formula	space group	case	functional	remark	result
HfNb3N4	Pm-3m, No. 221	-	SevenNet-l3i5 (machine-learned potential)	-	formation energy -1.1 eV per atom
MgHgSeTe	R3m, No. 160	neutral magnesium vacancy (V_Mg), supercell of 28 atoms	r²SCAN	-	mean outward shift of the defect site's first shell of neighbours -0.015 Å; largest shift of a host atom 0.352 Å
(010)-oriented MnIrSi surface	Pnma, No. 62	7.7 Å thick film	GGA-PBE	-	mean distance to the nearest neighbour 2.438 Å; distance between the film's outermost nuclei 6.056 Å; shortest distance between two atoms 2.357 Å
YCl	R-3m, No. 166	isolated sheet, 3 ML	GGA-PBEsol	-	density of states within about 0.2 eV of the Fermi level 1.773 states/eV per atom
Si2CGe	P3m1, No. 156	-	GGA-PBEsol	-	density of states within about 0.4 eV of the Fermi level 0.197 states/eV per atom
(100)-oriented β-NaFeO2-type ZnGeN2 surface	-	11.0 Å thick film	MACE-MPA-0 (machine-learned potential)	-	surface energy 1.5 J/m²
(101)-oriented MnSi2 surface	I4/mcm, No. 140	9.0 Å thick film	GGA-PBE	doubtful	density of states within about 0.2 eV of the Fermi level 0.788 states/eV per atom
LiBC5	-	(010) thin film, film thickness ca. 12 Å, Miller–Bravais indices {10-10} in the hexagonal parent, Si substitution at the outermost C positions	GGA-PBE	-	mean distance to the nearest neighbour 1.596 Å; height between the outermost atoms 12.02 Å; distance from a replaced site to the nearest atom of the rest of the film 1.712 Å